formula; symmetry; system; method; remark; lowest principal component of the activation elastic dipole tensor, transition state minus the orientation average of the ground state (positive if the crystal expands) [eV]; intermediate principal value of the saddle-point elastic dipole tensor relative to the orientation-averaged ground state (positive = expansive) [eV]; largest principal value of the saddle-point elastic dipole tensor relative to the orientationally averaged ground-state dipole tensor (positive for lattice expansion) [eV]
α-quartz SiO2; P3_221; migration of the hydrogen interstitial, path: the lowest for long-range travel along one line, charge +1; PBEsol; not checked against measurements; -6.8; 2.6; 5.8
InGaZnO4; P2/m; migration of the sulfur interstitial, with its cations ordered, path: the lowest for long-range travel along one line, charge +2; r2SCAN; "a rival form or path lies close; not checked against measurements"; -3.5; 1.2; 8.2
wurtzite AlN; P6_3mc; vacancy-assisted diffusion of substitutional phosphorus on nitrogen sites, path: the lowest for long-range travel within one plane, charge +1; DD-r2SCAN; "a rival form or path lies close; not checked against measurements"; -1.9; 1.5; 19.3
Rh; Fm-3m; rhodium vacancy (V_{Rh}) diffusion, path: a nearest-neighbour hop; RPBE; the same calculation in PBEsol missed its lab check; -0.4; 2.0; 12.4
zinc-blende GaAs; -; migration of the titanium interstitial, path: the lowest for long-range travel, charge +1; HSE06; the same calculation in r2SCAN missed its lab check; 2.2; 5.5; 7.9
polar orthorhombic HfO2; Pca2_1; migration of the tin interstitial, path: the lowest for long-range travel along one line, charge 0; r2SCAN; "a rival form or path lies close; not checked against measurements"; -20.0; 1.1; 10.5
4H-SiC; -; vacancy-assisted diffusion of substitutional boron on carbon sites, path: the lowest for long-range travel within one plane, charge +1; r2SCAN; "a rival form or path lies close; not checked against measurements"; -11.9; -1.1; 23.9
β-Ga2O3; C2/m; Pt migration by the interstitial mechanism, path: the lowest for long-range travel along one line, charge 0; r2SCAN; not checked against measurements; -1.1; 2.2; 7.1
wurtzite BeO; P63mc; Cl migration by the interstitial mechanism, path: the lowest for long-range travel, charge -1; r2SCAN; "a rival form or path lies close; not checked against measurements"; -7.0; -3.3; 14.3
zinc-blende SiGe; -; migration of the carbon interstitial, an ordered alloy, path: the lowest for long-range travel, charge 0; r2SCAN; not checked against measurements; -10.3; -0.4; 6.0
beta-Si3N4; -; migration of the oxygen interstitial, path: the lowest for long-range travel along one line, charge 0; r2SCAN; not checked against measurements; -3.6; 4.5; 8.7
argutite (GeO2); -; migration of the gallium interstitial, path: the lowest for long-range travel along one line, charge +3; PBEsol; "a rival form or path lies close; not checked against measurements"; -8.0; 1.1; 1.1